{"formula": "BaNiIrAs2", "sg": "I-4m2", "xc": "DFT (r2SCAN)", "elastic constant (C11) [GPa]": 137, "elastic constant (C12) [GPa]": 38.0, "elastic constant (C13) [GPa]": 63.3, "elastic constant (C33) [GPa]": 105, "elastic constant (C44) [GPa]": 38.6, "elastic constant (C66) [GPa]": 36.5}
{"formula": "RbBa2MnCl8", "sg": "P-1", "xc": "hybrid DFT (HSE06)", "sizes of the largest moments within atomic spheres (Mn) [μB]": 3.75}
{"formula": "trigonal GST124", "xc": "r²SCAN+rVV10", "distance to the next valence band [eV]": 0.70}
{"formula": "NiSn2", "sg": "Fm-3m", "xc": "DFT (r2SCAN)", "interband ε2 (3 eV)": 14, "interband ε2 (5 eV)": 5.4}
{"formula": "Ba2Au4GaSi3", "sg": "P-4m2", "xc": "DFT (r2SCAN)", "absorption of a small sphere in water (400 to 700 nm) [μm²/μm³]": 22, "absorption of a small sphere in water (700 to 1350 nm) [μm²/μm³]": 6.8}
{"formula": "Mn2AuGa", "sg": "P4/mmm", "xc": "DFT (r2SCAN)", "log moment slope with log volume": 0.50, "hydrostatic bulk modulus [GPa]": 106}
{"formula": "CsRbSnS3", "sg": "C2/m", "xc": "hybrid DFT (HSE06)", "calculated least direct gap [eV]": 3.48, "calculated band gap with spin-orbit coupling [eV]": 3.48, "calculated least direct gap with spin-orbit coupling [eV]": 3.48}
{"formula": "InNp2F8", "sg": "C2/m", "xc": "DFT (r2SCAN)", "calculated band gap with spin-orbit coupling [eV]": 0.00}